First-principles data

Task: estimate the HSE06-D3(BJ)//r²SCAN+rVV10 result for the reaction O-H* + In(NMe2)3 → O-In(NMe2)2* + HNMe2 (first ligand exchange) on OH-terminated β-Ga2O3(010) with 5.8 terminal OH/nm² plus 5.8 bridging OH/nm² (1.37 nm² cell) (remark: not checked against measurements; a more strongly bound state lies off this path).
Answer: energy of adsorption before reaction, with negative values for bound states -2.14 eV

Task: estimate the HSE06-D3(BJ)//r²SCAN+rVV10 result for the reaction O-Ga(NMe2)2* + H2O → O-Ga(NMe2)(OH)* + HNMe2 (co-reactant's ligand exchange; following O-H* + Ga(NMe2)3 → O-Ga(NMe2)2* + HNMe2; the grafted Ga is bonded to one O and one OH of the surface) on hydroxylated rutile SnO2(110) with terminal OH at 4.7 nm⁻² and bridging OH at 4.7 nm⁻² (1.29 nm² cell) (remark: not checked against measurements; a structure isn't fully relaxed; charge probably enters the slab's conduction band, so it's sensitive to the k-mesh and method; other bonds change too; sensitive to the slab's thickness; the reference surface relaxed to a lower form; the starting surface has a lower form; the surface rearranged as it relaxed).
Answer: energy of adsorption before reaction, with negative values for bound states -0.25 eV

Task: estimate the HSE06-D3(BJ)//r²SCAN+rVV10 with a ωB97M-V cluster correction result for the etch step (*Ge)GeH3 + H2O(g) → *GeH + GeH3(OH)(g) (H2O breaking the last Ge-Ge back bond) on Ge(111) surface with each topmost Ge atom bonded to one H atom (1.25 nm² cell) (remark: not checked against measurements).
Answer: energy change on adsorption of the intact reactant (negative if bound) -0.14 eV, reaction energy from separated reactants to separated products 0.55 eV, final-state energy relative to the separated reactants (products still adsorbed) 0.27 eV and desorption energy E_des of the volatile product 0.28 eV

Task: estimate the r²SCAN+rVV10 result for the reaction O-H* + AlMe3 → O-AlMe2* + CH4 (first ligand exchange) on GaAs(110) surface with every top-layer Ga capped by one OH and every top-layer As capped by one H (1.35 nm² cell) (remark: not checked against measurements).
Answer: energy of adsorption before reaction, with negative values for bound states -1.58 eV, reaction energy from separated reactants to separated products -2.71 eV, reaction energy excluding product desorption (separated reactants to adsorbed products) -2.91 eV and energy of desorption of the gaseous product 0.20 eV

Q: What does ωB97M-V//r²SCAN+rVV10 give for the reaction O-ZnCl* + Sb(SiMe3)3 → O-Zn(Sb(SiMe3)2)* + SiMe3Cl (ligand swap with a co-reactant; following O-H* + ZnCl2 → O-ZnCl* + HCl; the grafted Zn is bonded to one O and one OH of the surface) on α-cristobalite SiO2(101) terminated by 4.9 non-geminal single silanol groups per nm² (1.63 nm² cell) (remark: not checked against measurements)?
A: The energy of adsorption before reaction, with negative values for bound states is -1.59 eV, the reaction energy from separated reactants to separated products is -0.67 eV, the reaction energy at the most stable site found, from separated reactants to separated products is -0.76 eV, the reaction energy excluding product desorption (separated reactants to adsorbed products) is -1.29 eV and the energy of desorption of the gaseous product is 0.62 eV.

Task: estimate the HSE06-D3(BJ)//r²SCAN+rVV10 result for the etch step (*Si)GeF3 + F2(g) → *SiF + GeF4(g) (F2 breaking the last Ge-Si back bond; once the site has reacted with 2 F2) on Si0.5Ge0.5(100) 2×1 with a single F bonded to each dimer atom (at a site where one Ge atom starts bonded to F at 1.70, F at 1.74, F at 1.75, Si at 2.38 Å, 1.22 nm² cell) (remark: not checked against measurements; one random arrangement of the alloy).
Answer: energy of adsorption before the reaction step (negative if bound) -0.04 eV

Q: What does rev-vdW-DF2//r²SCAN+rVV10 give for the reaction AsH3(g) → AsH2* + H* (dissociative adsorption) at two top atoms that face each other across a trough (bare Si and bare Si) on otherwise hydrogen-covered silicon (110) surface (1.25 nm² cell) (remark: not checked against measurements)?
A: The energy of adsorption before reaction, with negative values for bound states is -0.25 eV and the energy of the product relative to the separated reactants is -2.61 eV.

Task: estimate the rev-vdW-DF2//r²SCAN+rVV10 result for the reaction Si-N-H* + WF6 → Si-N-WF5* + HF (next cycle's ligand exchange; following N-H* + SiCl4 → N-SiCl3* + HCl and then N-SiCl3* + NH3 → N-SiCl2(NH2)* + HCl and then N-SiCl2(NH2)* + NH3 → N-SiCl(NH2)2* + HCl and then N-SiCl(NH2)2* + NH3 → N-Si(NH2)3* + HCl; the grafted Si is bonded to one NH of the surface) on β-Si3N4(0001) with 6.0 NH2 and 6.0 NH per nm² (1.50 nm² cell) (remark: not checked against measurements).
Answer: energy change on reactant adsorption (adsorbed minus separated) -0.89 eV, reaction energy from separated reactants to separated products 0.11 eV, energy change on going from infinitely separated reactants to surface-bound products, before any desorb -0.38 eV and volatile by-product desorption energy 0.49 eV

Q: What does rev-vdW-DF2//r²SCAN+rVV10 give for the reaction O-H* + Cu(hfac)2 → O-Cu(hfac)* + Hhfac (first ligand exchange) on hydroxylated (0001) surface of α-Al2O3 with a bridging OH density of 15.3 nm⁻² (1.37 nm² cell) (remark: not checked against measurements)?
A: The energy of adsorption before reaction, with negative values for bound states is -1.62 eV, the reaction energy from separated reactants to separated products is 0.42 eV, the reaction energy at the most stable site found, from separated reactants to separated products is 0.06 eV, the reaction energy excluding product desorption (separated reactants to adsorbed products) is -0.53 eV and the energy of desorption of the gaseous product is 0.95 eV.

Q: What does RPBE//r²SCAN+rVV10 give for the ligand transfer F* + AlCl3 → Cl* + AlFCl2, which hands Cl to a top La atom (originally bonded to 9 F) on LaF3(0001) (1.33 nm² cell) (remark: not checked against measurements)?
A: The energy of adsorption before the reaction step (negative if bound) is -1.06 eV, the reaction energy from the separated reactants to the separated products is -0.15 eV, the E(adsorbed products) − E(separated reactants) is -1.63 eV and the ΔE_des of the gaseous product is 1.48 eV.

Q: What does HSE06-D3(BJ)//r²SCAN+rVV10 give for the reaction H2S(g) → SH* + H* (dissociative adsorption; SH goes to the Ga atom and H to the P atom) at two bonded surface atoms (bare Ga and bare P) on bare GaP (110) surface (1.25 nm² cell) (remark: not checked against measurements)?
A: The energy change on reactant adsorption (adsorbed minus separated) is -1.05 eV and the energy of reaction from isolated reactants to product is -1.34 eV.

Task: estimate the rev-vdW-DF2//r²SCAN+rVV10 result for the reaction O-H* + SiH(NMe2)3 → O-SiH(NMe2)2* + HNMe2 (first ligand exchange) on hydroxylated wurtzite ZnO(10-10), with 3.0 terminal OH, 3.0 bridging OH and 3.0 H2O per nm² (1.34 nm² cell) (remark: not checked against measurements).
Answer: energy of adsorption before reaction, with negative values for bound states -0.69 eV, reaction energy from separated reactants to separated products -0.28 eV and reaction energy at the most stable site found, from separated reactants to separated products -0.96 eV